First-principles data

## additional B atom in a-WN, mean of the per-cell values
r2SCAN results
remark: not checked against measurements; a most stable site has a host atom moved to another place, and a lower one may have been missed; one hop may have a higher saddle; an unconverged hop may be higher; a learned potential made the glass
ZPVE correction to the diffusion activation energy: -0.04 eV